First-principles data

LaYNi2C4 (Pmm2), 1 + 1 superlattice by PBE -> avg. distance from Y to its 14 NNs 2.855 Å